1. Mg7Ge9O24 [No. 1]: an optimally tuned hybrid (PBE-based) optimally tuned short-range exact-exchange fraction 31.6 %, Wannier function spread (tuning orbital) 6.18 Å²
2. Y2Cu2O5 [No. 33]: r²SCAN+U shear modulus 54 GPa, elastic modulus (E) 143 GPa
3. Hf4Nb8TlSi12Sb8Te4 [Cmmm]: r²SCAN+rVV10 V/N 20.2 Å³ per atom
4. HfTaNbC3 [No. 44]: r²SCAN V/N 11.6 Å³ per atom
5. Sr15Ag4O24 [No. 3]: r²SCAN maximum magnetic moment on an individual atom 0.27 μB, magnetisation μ0M 0.00 T, energetic preference for ferromagnetism over the lowest-lying alternative ordering -1.2 meV per magnetic atom
6. PaFe [Cmcm], no spin: r²SCAN+rVV10 V/N 17.6 Å³ per atom
7. La3Mg3Ni2Zn [No. 189], (0001) surface, spin-paired calculation: r²SCAN surface formation energy 0.97 J/m2
8. Be2Co4Al2O11 [C2/c]: GGA-PBEsol K0 206 GPa
9. NaSiB3 [R-3m]: r²SCAN net spin moment 0.00 μB/atom
10. Zr4Nb4Si8Sb4Se3S [No. 99]: r²SCAN crystal elongation from the Wulff construction 1, equilibrium morphology flatness 9.52, largest {hkl} Wulff area fraction 83 %, area-weighted mean surface energy from the Wulff construction 0.37 J/m2, ECS sphericity 0.46
11. Tl2GeO3 [No. 19]: r²SCAN shear modulus 9 GPa, elastic modulus (E) 21 GPa
12. PbSn7Te8 [No. 160]: r²SCAN+rVV10 V/N 32.3 Å³ per atom